Calculations on the neutral platinum vacancy (next to 4 Pt, 4 Ta and 4 Zn) in TaPt$_{4}$Zn$_{3}$ intermetallic in P4/mmm, #123 (32 atoms/cell) with r²SCAN yield a D(E) averaged from about 0.4 eV below to about 0.4 eV above E$_{F}$ of 0.350 states/eV per atom.